Simulation summary

KSr₃RuO₆ [R3̄c] by DFT-r2SCAN -> volumetric mass density 5.08 g/cm3, E_compound − E_competing phases -21 meV per atom, crystal binding energy relative to isolated atoms 5.04 eV per atom
Ga₂Se [R3̄] by r2SCAN+rVV10 -> formation energy per atom -0.41 eV per atom
Zn₂ZrTiTe₆ [Pm] by r2SCAN+rVV10 -> volumetric mass density 6.02 g/cm3, E_compound − E_competing phases 34 meV per atom, crystal binding energy relative to isolated atoms 3.67 eV per atom, total density of states (TDOS) at EF 0.19 per eV per atom
AgZrNSe [Pmn21] by DFT-HSE06 -> theoretical direct band gap 1.93 eV, bandgap calculated with spin–orbit coupling (SOC) 1.83 eV
K₅Sr₄Ta₅Tc₄O₂₇ [P4/mmm] by DFT-r2SCAN -> modulus of rigidity 112 GPa, modulus of elasticity in tension 280 GPa
Co₂FeRuS₅ [Cm] by r2SCAN+rVV10 -> mean atomic volume 16.5 Å³ per atom
Os₂TiGe [Fm3̄m] by DFT-r2SCAN -> magnetization M 0.00 Bohr magnetons per atom
Mg2Si3Te6S2 [Fmm2] by DFT-HSE06 -> theoretical Eg 1.81 eV
Tb₃Cr₃Te₄ [P4mm] by DFT-r2SCAN (remark: 4f moments left out; the magnetic order is undecided) -> magnetization M 0.42 Bohr magnetons per atom
BaCo4O5 [I-4] by DFT-r2SCAN -> volumetric mass density 5.73 g/cm3, E_compound − E_competing phases 102 meV per atom, crystal binding energy relative to isolated atoms 4.91 eV per atom
Sc2B [P-3m1] by DFT-r2SCAN -> mean atomic volume 17.5 Å³ per atom
CuGa₂Si₂N₅ [Pna2₁] by DFT-r2SCAN -> mean atomic volume 10.4 Å³ per atom
VCr₂C₂ [Cmcm] by DFT-r2SCAN -> volumetric mass density 6.18 g/cm3, E_compound − E_competing phases 79 meV per atom, total density of states (TDOS) at EF 0.60 per eV per atom
CuZn₉O₁₀ [P1] by r2SCAN+U+rVV10 -> magnetization M 0.00 Bohr magnetons per atom
BaCrMoTe₄ [P1] by DFT-r2SCAN -> volumetric mass density 5.82 g/cm3, E_compound − E_competing phases 82 meV per atom, crystal binding energy relative to isolated atoms 3.69 eV per atom, total density of states (TDOS) at EF 0.24 per eV per atom
Sb₂TeO₈ [P2₁/c], no spin by DFT-r2SCAN -> volumetric mass density 6.56 g/cm3, crystal binding energy relative to isolated atoms 3.97 eV per atom